- rhombohedral silver antimony telluride, (11-23) surface: r2SCAN+rVV10 (remark: perhaps lowered by a distortion) surface energy σ 0.45 J/m²
- LaPdSn (space group P63/mmc), (10-12) surface: r2SCAN surface energy σ 0.81 J/m²
- CdAlSbTe (space group R3m), (10-14) surface: r2SCAN+rVV10 surface energy σ 0.69 J/m²
- tetragonal CuGaSnS4 (space group I-4), (211) surface: r2SCAN (remark: may be polar) surface energy σ 0.59 J/m²